Calculated properties

## amorphous indium zinc oxide with an atomic In:Zn ratio of 2:1, O atom (bonded to 4 In; 3.82 Å from the defect) at an O vacancy (charge +2; the missing O was bonded to 3 In; nearest metals In at 2.3 Å, In at 2.3 Å, In at 2.4 Å, Zn at 3.1 Å and In at 3.6 Å)
r²SCAN results
remark: not checked against measurements; a learned potential made the glass; without the cell's charged background, about 0.2 eV higher per unit of positive charge; with the core hole its sign may differ
initial-state O 1s core-level shift (CLS) from the mean O binding energy in the defect-free film: 0.39 eV
initial-state O 1s core-level shift (CLS) from the same atom's binding energy in the pristine structure: 0.09 eV

## reaction Sc(acac)3* → Sc(CH3C(O)CHC(CH2)O)(acac)2* + H* on Al/Sc-terminated Al3Sc(111) precovered with 15.3 Al per nm², 2.03 nm² cell, acac: acetylacetonate
harmonic transition-state theory on rev-vdW-DF2 results
remark: this method missed its lab check on clean surfaces' barriers; the surface itself rearranges; an adsorbed state may be short-lived; the layer rearranges into a higher form than its reference, and a lower one may exist; may be too fast, as any rise to the separated fragments isn't counted
log10(k_f/s⁻¹) at 200 °C: 3.8
log10(k_f/s⁻¹) at 300 °C: 5.4
log10(k_f/s⁻¹) at 400 °C: 6.6

## C [Fd-3m], Au on C's site, charge +2, spin 1/2, about C3v symmetry, nucleus: C with 4 C at 1.52 to 1.54 Å, 3.64 Å from the atom with the most spin, mean of 3 alike
r²SCAN on HSE06 geometries results
remark: in a test radical the isotropic part was over 25% off the all-electron value
A_iso(¹³C): 8.67 MHz
dipolar part of the ¹³C hyperfine interaction, (A∥ − A_iso)/2: 1.66 MHz

## zinc-blende aluminum antimonide, Ta_Al defect, 1×10^20 uncharged defects per cm³, each with 2 unpaired electrons
PBEsol (partly with r²SCAN force constants) + T-matrix and Boltzmann transport results
remark: the same calculation in r2SCAN missed its lab check; leaves out scattering by the defect's spin or reorientation
drop in κ_lat at T = 300 K: 57 %
excess thermal resistivity at 300 K: 33 m K/kW

## the third transition state in the aqueous cleavage of the Si-Ge bond of Si(GeH3)(OH)2-GeH3 (a cluster model of SiGe) by HF, 6 further explicit waters, etchant at 1 mol/L, associative path; at this point: H transfer
ωB97M-V/SMD//B3LYP-D4 results
central Si atomic charge (IAO): 1.59 e
IAO charge on the leaving Ge: -0.19 e

## pristine (001) facet of C54-type TiSi2, surface Ti atom (bonded to 8 Si, and to C and Co of the adsorbate; 0.1 Å below the adsorbate-free surface's top heavy atom) beside reacted Co(CO)3(NO) (split into C3CoO3 (on Si and Ti), N (on Si and Ti) and O (on Si and Ti)), at a coverage of 0.64/nm²
r²SCAN ΔSCF on r²SCAN+rVV10 geometries results
remark: its lab check passed, but had no case like this; the thin slab distorts; the surface is metastable, as it has a lower form; its calibration, in a metal, may not carry over; other products may be lower
E_B(Ti 2p3/2) (E_F = 0, calibrated to one experimental line): 453.88 eV

## wurtzite ZnO (0001) slab model (space group P63mc, 6 cation layers, no substrate), 2×2 lateral supercell (A = 36 Å²), Cl⁻ anions added on the positive polar face and H⁺ cations on the negative one, 3 per face
r²SCAN+rVV10 results
remark: not checked against measurements; unsure, as the film's gap is nearly or fully closed in r2SCAN+rVV10; rough
E(triplet) − E(singlet): 0.8 eV

## V_O with 2 added H near the a-HfO2/a-SiO2 interface, 0.8 Å deep in a-SiO2, measured from interface 1
r²SCAN results
remark: one site in one model; a nearby site is lower; a lower state of another sort isn't counted; the passivant doesn't stay bonded at the defect; an unsure charge correction; not checked against measurements
energy required to remove 2 H as free atoms, with E_F at the VBM of amorphous HfO2: 8.43 eV

## hexagonal 2H-MoS2 (P63/mmc) with S sites 2.08% occupied by N (7.7×10²⁰ dopants/cm³), bulk layered structure, periodically repeated neutral impurities, r2SCAN+rVV10 lattice of the pure host, spin-orbit coupling not included
TASK on r²SCAN+rVV10 geometries results
remark: not checked against measurements
doping-induced energy shift of the bottom level of the split CB edge manifold: 0.045 eV
fraction of conduction-band-edge spectral weight in the lowest of the split levels: 79 %
energy shift on doping of the second-lowest component of the split conduction band minimum: 0.181 eV
spectral weight of the second-lowest level formed by splitting of the conduction band edge E_c: 10 %

## MoP [P-6m2], Au migration by the vacancy mechanism, on P's site, paired with a vacancy of P
PBEsol on r²SCAN geometries results
remark: not checked against measurements; activation energies built on it missed their lab check
migration barrier within the (001) plane: 1.75 eV
upper bound on the 3D migration barrier: 4.34 eV
maximum saddle-point energy of the dopant-moving jumps, with the lowest dopant–vacancy pair as zero: 1.72 eV

## Zn_4 on clean tetragonal W2N(001) (β-Mo2N structure), lowest-energy structure found, unreacted with the surface
RPBE results
remark: the same calculation in r2SCAN+rVV10 missed its lab check; the surface is metastable, as it has a lower form
binding energy per atom relative to isolated adatoms (positive = bound): 0.04 eV
detachment energy of one atom to an isolated adatom: 0.29 eV
per-atom energy with the bulk metal as zero: -0.38 eV
cohesive energy per atom of the adsorbed cluster, including its bonding to the surface, vs. free atoms (positive = bound): 1.12 eV
E_2 + E_2 − E_N (adsorbed clusters, N the total number of atoms): 1.04 eV

## second transition state in the aqueous oxidation of the Si-Ge bond of SiH(OH)2-GeH3 (a cluster model of SiGe) by H2O2 with HF, 3 further explicit waters, etchant at 1 mol/L, its parts already together, multistep oxidation; at this point: H transfer
B3LYP-D4/C-PCM results
Si-Ge bond distance (bond to the leaving group): 2.418 Å
magnitude of the imaginary vibrational frequency: 437 cm^-1